Formula & System & Functional & Remark & Bond length d(Ir-H) [Å] & Minimum bond distance r_min(Ir–Ir) [Å] & Largest bonded Ir–Ir distance [Å] & d(Ir–Ge_ads) [Å] \\
\hline
clean Ir(111) & surface Ir atom (bonded to H and 9 Ir, and to Ge of the adsorbate; 0.1 Å above the adsorbate-free surface's top heavy atom; one of 3 alike) beside reacted GeH4 (split into GeH (on Ir) and 3 × H (on Ir)), surface coverage 0.98 nm⁻² & r²SCAN+rVV10 & other products may be lower & 1.79 & 2.71 & 2.83 & 2.38 \\